Computed values

CaIrInSn (Cmc21), at 2 GPa | HISS | average volume per atom: 21.6 Å^3/atom
Fe2V3 (P4/mmm) | PBEsol | average volume per atom: 11.6 Å^3/atom